Relaxed structures from a DFT study of F at the Σ3 (112)[1-10] symmetric tilt grain boundary in fcc Al

They can include metastable forms and reference structures, such as a clean host or a free molecule. Learned potentials proposed many of the starting structures, and made any amorphous part.

A bicrystal and its third vector (Al127F), relaxed in r2SCAN:
128
Lattice="5.6493 6.9189 -0.0041 -5.6493 6.9189 -0.004 -0.0001 -0.0156 26.9821" pbc="T T T"
Al -3.55 4.834 0.663
Al -0.731 4.834 0.663
Al 2.093 4.832 0.662
Al -0.725 11.751 0.662
Al -2.141 2.624 1.691
Al 0.682 2.623 1.687
Al -2.141 9.541 1.69
Al 0.685 9.542 1.687
Al -3.552 7.22 2.247
Al 2.098 7.22 2.24
Al 4.919 7.22 2.24
Al -0.729 7.22 2.251
Al -2.141 4.965 3.17
Al 0.682 4.966 3.167
Al 3.509 4.967 3.169
Al 0.685 11.884 3.167
Al 2.094 2.649 4.074
Al -0.726 2.65 4.073
Al -0.726 9.568 4.074
Al 2.094 9.569 4.069
Al -4.964 7.262 4.789
Al -2.141 7.258 4.796
Al 0.682 7.262 4.793
Al 3.508 7.266 4.791
Al -3.554 4.973 5.649
Al -0.728 4.973 5.649
Al 2.093 4.975 5.635
Al -0.726 11.894 5.635
Al -2.141 2.673 6.492
Al 0.689 2.666 6.514
Al -2.141 9.579 6.499
Al 0.678 9.585 6.514
Al -3.554 7.279 7.311
Al -0.728 7.279 7.315
Al 2.094 7.275 7.282
Al 4.923 7.275 7.282
Al -2.141 4.992 8.11
Al 0.682 4.976 8.095
Al 3.508 4.975 8.088
Al 0.685 11.895 8.095
Al -0.732 2.669 8.94
Al 2.1 9.588 8.936
Al 2.112 2.676 8.99
Al -0.745 9.595 8.99
Al -4.961 7.28 9.797
Al -2.141 7.319 9.838
Al 0.679 7.28 9.801
Al 3.508 7.286 9.764
Al -3.537 4.969 10.545
Al -0.745 4.969 10.545
Al 2.094 4.99 10.512
Al -0.726 11.909 10.512
Al -2.141 2.651 11.386
Al 0.67 2.666 11.386
Al 0.697 9.585 11.386
Al -3.572 7.227 12.311
Al -0.71 7.227 12.315
Al 2.117 7.301 12.32
Al 4.9 7.301 12.32
F -2.141 9.999 12.606
Al 3.508 4.909 12.911
Al -2.141 4.861 12.98
Al 0.688 4.954 12.981
Al 0.679 11.873 12.981
Al 0.688 2.003 14.136
Al -2.141 8.873 14.09
Al 0.679 8.922 14.136
Al 3.508 8.952 14.147
Al -0.722 4.236 15.199
Al 2.105 4.271 15.2
Al -0.738 11.19 15.2
Al 2.09 11.155 15.194
Al -2.141 6.535 15.798
Al -4.969 6.562 15.763
Al 0.687 6.562 15.759
Al 3.508 6.585 15.796
Al -3.547 8.819 16.646
Al -0.721 1.904 16.675
Al -0.735 8.819 16.65
Al 2.088 8.823 16.671
Al -2.141 4.203 17.58
Al 0.686 4.204 17.574
Al -2.141 11.127 17.582
Al 0.681 11.122 17.574
Al -3.557 6.516 18.306
Al -0.725 6.516 18.306
Al 2.095 6.519 18.31
Al 4.921 6.519 18.314
Al 0.686 1.882 19.145
Al -2.141 8.799 19.147
Al 0.682 8.801 19.145
Al 3.508 8.799 19.151
Al -0.729 4.189 20.005
Al 2.095 4.185 20.003
Al -0.728 11.104 20.003
Al 2.096 11.108 20.001
Al -4.966 6.488 20.804
Al -2.141 6.492 20.805
Al 0.684 6.488 20.799
Al 3.508 6.491 20.807
Al -0.729 1.866 21.609
Al -3.556 8.784 21.6
Al -0.726 8.784 21.604
Al 2.096 8.785 21.605
Al -2.141 4.168 22.454
Al 0.682 4.167 22.451
Al -2.141 11.088 22.452
Al 0.685 11.086 22.451
Al -3.554 6.472 23.292
Al -0.728 6.472 23.292
Al 2.096 6.474 23.286
Al 4.921 6.474 23.29
Al 0.682 1.849 24.056
Al -2.141 8.771 24.053
Al 0.686 8.768 24.056
Al 3.508 8.767 24.052
Al -0.731 4.151 24.904
Al 2.094 4.154 24.901
Al -0.727 11.073 24.901
Al 2.098 11.07 24.9
Al -4.967 6.432 25.82
Al -2.141 6.427 25.817
Al 0.685 6.432 25.816
Al 3.508 6.436 25.823
Al -0.729 1.846 26.479
Al -3.553 8.768 26.471
Al -0.729 8.768 26.475
Al 2.097 8.765 26.475
